First-principles data

acacH* → acac* + H* on Al/Ru-terminated RuAl(110), Hacac: acetylacetone (enol), acac: acetylacetonate by optB88-vdW//rev-vdW-DF2 (remark: the same calculation in rev-vdW-DF2 missed its lab check) → forward barrier E_a,fwd, referenced to the adsorbed reactant 0.40 eV, apparent activation barrier, referenced to the gas-phase reactant -1.36 eV
reaction Ir(C2H4)2(acac)* → Ir(CH3C(O)CC(CH3)O)(C2H4)2* + H* on Ir(211) precovered with 7.7 NH per nm², 1.82 nm² cell, acac: acetylacetonate by r2SCAN+rVV10//rev-vdW-DF2 (remark: the same calculation in rev-vdW-DF2 missed its lab check on clean surfaces' barriers; the barrier may be far too high, as the path may not begin at the reactant's lowest pose) → forward barrier E_a,fwd, referenced to the adsorbed reactant 1.49 eV, apparent activation barrier, referenced to the gas-phase reactant -0.28 eV
reaction MoO2(acac)2* → MoO2(CH3C(O)CC(CH3)O)(acac)* + H* on Mo(110) precovered with 4.6 NH per nm², 1.75 nm² cell, acac: acetylacetonate by RPBE//rev-vdW-DF2 → forward barrier E_a,fwd, referenced to the adsorbed reactant 0.68 eV, apparent activation barrier, referenced to the gas-phase reactant -1.25 eV, change in apparent activation energy relative to the clean surface, both measured from the gas phase 0.79 eV
the reaction SiH2Cl2* → SiHCl2* + H* on Ni-terminated δ-Ni2Si(100) (axes b < a < c) precovered with 2.9 PF3 per nm², 1.05 nm² cell by r2SCAN+rVV10//rev-vdW-DF2 (remark: the same calculation in rev-vdW-DF2 missed its lab check on clean surfaces' barriers; the layer rearranges into a higher form than its reference, and a lower one may exist; it may split as it lands) → forward barrier E_a,fwd, referenced to the adsorbed reactant 0.06 eV
surface reaction Ru(acac)2(CO)2* -> Ru(acac)(CO)2* + acac* on the (10-15) surface of Ru precovered with 4.1 CH3 per nm², 1.69 nm² cell, acac: acetylacetonate by rev-vdW-DF2 (remark: this method missed its lab check on clean surfaces' barriers; DFT didn't follow the whole path) → forward barrier E_a,fwd, referenced to the adsorbed reactant 0.65 eV
dissociation of adsorbed cyclo[CH2CH2CH2CH2CH2CH2CH2CH2] into cyclo[CH2CH2CH2CH2CH2CH2CH2CH]* and H* on Rh(100) by RPBE//rev-vdW-DF2 (remark: the reactant is unbound in this method, so this means little) → forward barrier E_a,fwd, referenced to the adsorbed reactant 0.73 eV
the reaction AlCpCl2* → AlCl2* + (Cp)* on Al/Ir-terminated IrAl(110) by rev-vdW-DF2 (remark: this method missed its lab check; an adsorbate's ring lies on the surface, and has nearly left its metal) → forward barrier E_a,fwd, referenced to the adsorbed reactant 0.90 eV
reaction Ni(EtCp)2* → Ni(cyclo[C(CHCH3)CHCHCHCH])(EtCp)* + H* on Al-terminated Ni2Al3(10-11) by rev-vdW-DF2 (remark: this method missed its lab check) → forward barrier E_a,fwd, referenced to the adsorbed reactant 1.06 eV, apparent activation barrier, referenced to the gas-phase reactant -1.04 eV
SiCl2F2* dissociation to SiClF2* and Cl* on NiSi(010) with mixed Ni/Si termination (indexed with b < a < c) by rev-vdW-DF2 (remark: this method missed its lab check) → forward barrier E_a,fwd, referenced to the adsorbed reactant 0.42 eV, apparent activation barrier, referenced to the gas-phase reactant 0.10 eV
reaction MoHCp2* → MoCp2* + H* on Si-terminated Mo5Si3(110) by rev-vdW-DF2 (remark: this method missed its lab check) → forward barrier E_a,fwd, referenced to the adsorbed reactant 0.60 eV
reaction IrCl(CO)3* → Ir(CO)3* + Cl* on Si-terminated IrSi(011) (axes b < a < c) precovered with 7.6 CH3 per nm², surface cell area 1.57 nm² by optB88-vdW//rev-vdW-DF2 (remark: the same calculation in rev-vdW-DF2 missed its lab check on clean surfaces' barriers; an adsorbed state may be short-lived; the saddle has no imaginary mode on a rigid slab; the surface itself rearranges; the layer rearranges into a higher form than its reference, and a lower one may exist) → forward barrier E_a,fwd, referenced to the adsorbed reactant 1.40 eV
reaction CoH(PF3)4* → CoH(PF3)3* + PF3* on Co/Si-terminated CoSi(100) precovered with 5.1 CH3 per nm², surface cell area 1.56 nm² by rev-vdW-DF2 (remark: this method missed its lab check on clean surfaces' barriers; it may split as it lands; only an estimate, as no saddle converged) → forward barrier E_a,fwd, referenced to the adsorbed reactant 1.31 eV